La2Sc2Ge2N (I4/mmm), (100) surface, 6.5 Å film | HSE06 | calculated VBM–CBM gap: 0.00 eV
Bi3K4SbS4Se4 (Cm, #8) | r2SCAN | CBM effective mass: 0.24 m_0
Ba2Rh (P42/mnm), (101) surface, 7.7 Å film | PBEsol | surface formation energy: 0.45 J m⁻²
Ag6La5Sr, film with its surfaces parallel to the (010) planes, ~8 Å slab cut parallel to {110} of the cubic parent structure, with Mg occupying the outermost Ag sites | MS-PBEl | workfunction: 3.44 eV